Ga1 Mg1 Pd2 [P63/mmc, no. 194], Al dopant on a Ga site (Al_Ga), 1 out of 8
functional: DFT-PBEsol
D(E) averaged from about 0.4 eV below to about 0.4 eV above EF: 0.397 states/eV per atom

rutile tungsten(IV) oxide, S dopant on an O site (S_O), S doping level: 6.25%
functional: DFT-HSE06
remark: doubtful: the cells may differ in a second way, such as a distortion that only some of them made, so their differences needn't come from the stated change
D(E) averaged from about 0.4 eV below to about 0.4 eV above EF: 0.186 states/eV per atom

Ti4Al [C2/c], Tl substituting for Al, 1 in 6
functional: DFT-r2SCAN
remark: doubtful: the average over energy may be far from the value at the Fermi level itself, and can even change the other way
D(E) averaged from about 0.4 eV below to about 0.4 eV above EF: 1.197 states/eV per atom

Cu3 O12 Ti4 [Im-3, no. 204], W dopant on a Ti site (W_Ti), 1 out of 8
functional: HSE12s
D(E) averaged from about 0.4 eV below to about 0.4 eV above EF: 0.312 states/eV per atom

La2AsSe [Pmmn]
functional: r²SCAN+D3(BJ)
D(E) averaged from about 0.4 eV below to about 0.4 eV above EF: 0.393 states/eV per atom

TaW2Mo2 [R-3m], V substituting for W, 1 in 14
functional: DFT-HSE06
D(E) averaged from about 0.4 eV below to about 0.4 eV above EF: 0.346 states/eV per atom

As1 Mg1 Pt5 [P4/mmm, no. 123], Li dopant on a Mg site (Li_Mg), 1 out of 4
functional: DFT-r2SCAN
D(E) averaged from about 0.4 eV below to about 0.4 eV above EF: 0.458 states/eV per atom

Co1 Ta2 Ti2 [I4/mmm, no. 139], neutral Ti on the Ta site (Ti_Ta), 25-atom supercell
functional: SOGGA
D(E) averaged from about 0.4 eV below to about 0.4 eV above EF: 1.184 states/eV per atom
spin polarization P close to the Fermi level: -1.40 %
largest atomic spin magnetic moment: 0.383 μB